zinc-blende CdTe [F-43m] by LDA (remark: doubtful) → static k value 13; vs experimental value: static permittivity = 10.6 (300 K)
diindium pentatelluride [I4/m] by PBEsol (remark: doubtful) → static k value 25
Si<sub>3</sub>SnC<sub>2</sub> [P321] by PBEsol (remark: doubtful) → static k value 18
Al4PAs3 [I-42m] by PBEsol → static k value 11